DFT results

## Ca4 O5 Tl1 (#87)
r2SCAN+rVV10, for the best-conducting or the mean polarisation results
photon energy at which the interband ε2 reaches 1 for the best-conducting or the mean polarization: 2.30 eV
ħω_p of the lowest plasmon (most conductive polarisation or polarisation average): 1.63 eV